Calculated properties

HSE06 gives Al<sub>5</sub>GaN<sub>4</sub>P<sub>2</sub> (space group Cm) a theoretical largest E<sub>g</sub> near the Fermi energy of 1.173 eV and a theoretical HOMO-LUMO energy gap ΔE<sub>HL</sub> of 1.173 eV. HSE06 gives the (010) face of W<sub>2</sub>B<sub>3</sub> (space group Imm2) (12.3 Å thin film) an electron work function of 4.95 eV. r2SCAN+SOC predicts that the (11-20) face of AlYMgGe<sub>2</sub> (space group P3m1) (4.2 Å thin film) (remark: doubtful: it includes the strain energy of another functional's geometry) has a surface energy per unit area of 0.99 J/m^2. r2SCAN predicts that K incorporated on the Sr sublattice (KSr) (10-fold site) in AlSr<sub>3</sub>O<sub>4</sub>F (space group I4/mcm) (1 out of 12) has a substitution energy E<sub>sub</sub> of 4.11 eV.